With PBEsol, we obtain for SnGe3O8 (No. 71) a SnO2–GeO2 mixing energy (P42/mnm endmembers as reference) of 35.69 meV per atom.
Calculations on SnGeO4 (No. 109) with HSEsol (remark: doubtful: it includes the strain energy of another functional's geometry) yield a SnO2–GeO2 mixing energy (P42/mnm endmembers as reference) of 47.38 meV per atom.